Task: estimate the DFT-r2SCAN result for the 24 In atoms in indium gallium oxide (amorphous, 1 In per 2 Ga) (defect-free quenched configuration #6) (remark: such values missed their lab check, which had only other elements; a learned potential made the glass).
Answer: absolute indium-115 quadrupolar coupling C_Q averaged over all indium atoms 211 MHz, mean abs(C_Q) of ¹¹⁵In (9 sites, In–O CN = 5) 255 MHz and mean abs(C_Q) of ¹¹⁵In (14 sites, In–O CN = 6) 193 MHz

Q: What does LAK on r²SCAN geometries give for amorphous indium gallium zinc oxide with an atomic ratio of In:Ga:Zn = 1:1:2 (defects: none) (remark: such values missed their lab check, which had only other elements; a learned potential made the glass)?
A: The average magnitude of the ¹¹⁵In quadrupole coupling constant C_Q (mean of 8 melt-quenched structures) is 206 MHz, the average absolute indium-115 quadrupole coupling constant C_Q (smallest of 8 quenched samples) is 198 MHz, the mean ¹¹⁵In NQCC magnitude (C_Q, highest of 8 quenched configurations) is 222 MHz and the 1σ dispersion of the mean absolute C_Q(¹¹⁵In) over 8 quenched samples is 9 MHz.

Q: What does HSE06 on r²SCAN geometries give for the 12 In atoms in amorphous In-Ga-Zn oxide (In:Ga:Zn = 1:4:1) (defect-free, quenched sample 3) (remark: such values missed their lab check, which had only other elements; a learned potential made the glass)?
A: The absolute indium-115 quadrupolar coupling C_Q averaged over all indium atoms is 219 MHz, the mean abs(C_Q) of ¹¹⁵In (8 sites, In–O CN = 5) is 259 MHz and the mean abs(C_Q) of ¹¹⁵In (4 sites, In–O CN = 6) is 139 MHz.